GaCuInF6 (P312, trigonal) by r2SCAN (remark: doubtful: a missing or small moment may come from starting with too little spin, or none) → reflectance at 589 nm 3.854 %, real refractive index (589 nm) 1.488, extinction coefficient at 589 nm 0.011, real refractive index (193 nm) 1.392, extinction coefficient at 193 nm 0.490
Sn2SiGe3Se12 (P1, triclinic) by PBEsol → E_f -0.24 eV per atom
Hg5Zn3Se4Te4 (Cm, monoclinic), Cm chemical order, 58% hetero-pairs by revTPSS (remark: doubtful: it includes the strain energy of another functional's geometry) → E_f -0.23 eV per atom
Ga2AgS3Cl (Cm, monoclinic) by r2SCAN → average volume per atom 23.4 Å³/atom
Co4FeZr (F-43m, cubic) by HSE06 → DOS within ~0.2 eV of EF 0.337 states/eV per atom, spin polarisation in the vicinity of the Fermi level 6.28 %, maximum local spin moment 3.289 μB
Al4CaBaSe4Te4 (C222, orthorhombic) by HSE06 → calculated min. direct gap 3.337 eV, median optical transition energy 6.020 eV
AlYSc2N4 (Cm, monoclinic) by PBEsol → Hill shear modulus 122.3 GPa, isotropic Young's modulus in the Voigt–Reuss–Hill (VRH) scheme 300.3 GPa, VRH Poisson's ratio 0.228, polycrystalline longitudinal sound velocity 8.527 km/s, polycrystalline transverse sound velocity 5.063 km/s
Co4Y2Si3P (P4mm, tetragonal), +2% [110] uniaxial strain by r2SCAN → DOS within ~0.2 eV of EF 0.484 states/eV per atom, spin polarisation in the vicinity of the Fermi level 30.10 %, maximum local spin moment 0.702 μB, energy difference ΔE with respect to the unstrained lattice 3.441 meV per atom, axial stress under uniaxial loading (tensile positive) 2.932 GPa